Simulation summary

AuZn$_5$(0 0 1) surface (P2$_1$/m), 11.3 Å thick film by HSEsol -> calculated energy gap 0.00 eV
Ba2CuGe2O7 (P-421m) by r2SCAN meta-GGA -> calculated energy gap 1.04 eV
Sc$_3$Cu$_4$Si$_2$(10$\bar{1}$0) surface (P$\bar{6}$2m), 11.0 Å thick film by HSE06 hybrid DFT -> calculated energy gap 0.00 eV
RhNiCuZn (F-43m), (110) surface, 4.1 Å film by r2SCAN meta-GGA -> calculated energy gap 0.00 eV
TaAu5 (C2/m), (100) surface, 11.9 Å film by r2SCAN+SOC -> calculated energy gap 0.00 eV
As$_3$PTe$_6$ (Cm) by HSE06+D3(BJ) -> calculated energy gap 0.30 eV
ScAgZn4 (P63mc) by DFT-LDA -> calculated energy gap 0.00 eV
monoclinic HfTaS3Se (Pm), atomically thin sheet, 1L by HSE06+D3(BJ) -> calculated energy gap 0.00 eV
Hf2Zr2C (C2/m) by HSE06 hybrid DFT -> calculated energy gap 0.00 eV
TiNiGe$_2$(1 0 0) surface (P4/nmm), 11.0 Å thick film by HSE06 hybrid DFT -> calculated energy gap 0.00 eV
Mg$_2$Pd$_3$As$_2$ (C2/m) by HSE06 hybrid DFT -> calculated energy gap 0.00 eV
NbSiSe (P4/nmm), sheet, 1 layer by r2SCAN meta-GGA -> calculated energy gap 0.00 eV